At the MACE-MPA-0 (machine-learned potential) level, orthorhombic Cr4N in No. 65 (pressurized to 5 GPa) shows a volume of 10.2 Å³/atom.